Simulation summary

O8 Sr3 V2 (R-3m), +3% (10-10) biaxial strain, out-of-plane dimension fixed
functional: PET-MAD-S 1.6 (machine-learned potential)
energy difference ΔE with respect to the unstrained lattice: 16.46 meV atom⁻¹
average in-plane stress (σxx + σyy)/2 (tensile > 0): 5.720 GPa